Simulation summary

* Li-Cu compound LiCu3 (Pm-3m, #221): DFT (PBE) E_form -0.04 eV per atom